Simulation summary

With r²SCAN+rVV10, we obtain for Sb₁₄Te₁₃S₈ (R3̄) a magnetic moment of 0.0 μB/atom.

Calculations on huntite-type LaFe₃(BO₃)₄ with HSE06 yield a magnetic moment of 0.0 μB/atom.

Calculations on UNi4Cu (F-43m) with r2SCAN yield a calculated band gap of 0.0 eV.

With r2SCAN, we obtain for Hf₆ON (R3̄) a shear modulus of 89 GPa and a Young's modulus of 225 GPa.

Calculations on NbTeSe (R3m) with r2SCAN (remark: the magnetic order is undecided) yield a magnetic moment of 0.3 μB/atom.

With r2SCAN, we obtain for the (131) facet of LaSc₂Se₄ (Cmcm) a surface energy of 0.6 J/m2.

Calculations on Tl₂SbAsO₆ (R3) with r²SCAN+rVV10 yield a magnetic moment of 0.0 μB/atom.

With r²SCAN+rVV10, we obtain for Hg₃Cd₈OsSe₁₂ (P1) a density of 6.52 g/cm³, an energy above competing phases of 155 meV/atom and a cohesive energy of 2.66 eV/atom.

With r2SCAN, we obtain for rhombohedral BiAlO3 (R3c) a volume of 11 Å³/atom.

Calculations on CaBiTaO₅ (Pbca) with the study of doping limits (r²SCAN, against HSE06's band edges) yield a n-type doping limit below the conduction-band bottom of 1.60 eV and a p-type doping limit above the valence-band top of 1.47 eV.

With G0W0 with the Bethe-Salpeter equation (from r²SCAN), we obtain for SbB₃O₆ (C2) an energy of the lowest direct exciton by G0W0 and the Bethe-Salpeter equation of 6.02 eV and a calculated binding energy of the exciton that the optical gap counts of 1.10 eV.

With r2SCAN, we obtain for the (202̄1) facet of Zr₃InC₂ MAX phase a surface energy of 2.0 J/m2.

Calculations on MgGa₂SnN₄ (Pmn2₁) with r²SCAN+rVV10 yield a magnetic moment of 0.0 μB/atom.

Calculations on SrGeTeO6 (P312) with HSE06 yield a calculated least direct gap of 5.43 eV and a density of 5.25 g/cm³.

With r²SCAN+U+rVV10, we obtain for Cs₂NiO₂ (I4/mmm) a largest atomic moment of 1.34 μB, a magnetisation of 0.00 T and a lead of parallel spins over the best other order of -4 meV per magnetic atom.

With DD-r²SCANH with spin-orbit coupling, we obtain for ordered Mg₀.₅Hg₀.₅Se (Pmn2₁) a calculated band gap of 1.6 eV.

With r2SCAN, we obtain for L12 Cu₃Au a density of 12.30 g/cm³, an energy above competing phases of -10 meV/atom and a states at Fermi level of 0.26 per eV per atom.

With r2SCAN, we obtain for the (01-12) surface of Sc3ZnN (R-3c) a surface energy of 1.6 J/m2.

Calculations on Cd₄B₆O₁₃ (I4̄3m) with r2SCAN yield a magnetic moment of 0.0 μB/atom.

With r²SCAN+rVV10, we obtain for In₂Se₅ (C2/m) a density of 5.44 g/cm³, an energy above competing phases of 55 meV/atom and a cohesive energy of 3.11 eV/atom.

Calculations on the (111) facet of double perovskite Ba₂NiMoO₆ (Fm3̄m) with r2SCAN yield an adsorption energy of CO on a metal or metalloid ion of -0.88 eV.

Calculations on the (122) facet of W₂MoMn₃B₄ (Amm2) with r2SCAN yield a surface energy of 3.0 J/m2.

With r2SCAN, we obtain for TlY₄N₃ (P6₃/mmc) a bulk modulus of 118 GPa.

With r2SCAN, we obtain for Y₉In₃O₂ (P3̄m1) a calculated band gap of 0.0 eV.